We ran PBEsol on HSE06 geometries on the carbon-silicon pair (C_{Si}–Si_{C}) in 4H-SiC (4H polytype, charge +1, spin 1/2, on the hexagonal site of C and the quasi-cubic site of Si, about Cs symmetry, nucleus: Si with 3 C at 1.86 to 1.87 Å and 1 Si at 2.21 Å, 2.21 Å from the atom with the most spin) (remark: the isotropic part lacks core polarization) and found that its ²⁹Si Fermi contact term is 7.19 MHz and its anisotropic HF interaction constant b for ²⁹Si (defined by A∥ = a + 2b) is 0.45 MHz.
We ran r2SCAN on HSE06 geometries on the selenium-selenium pair (Se_{Si}–Se_{Si}) in diamond cubic Si (charge +1, spin 1/2, about D3d symmetry, nucleus: Si with 4 Si at 2.35 to 2.36 Å, 4.41 Å from the atom with the most spin, mean of 6 alike) (remark: probably depends on the cell's size; sensitive to the k-mesh; the isotropic part lacks core polarization) and found that its ²⁹Si Fermi contact term is -8.23 MHz and its anisotropic HF interaction constant b for ²⁹Si (defined by A∥ = a + 2b) is 0.06 MHz.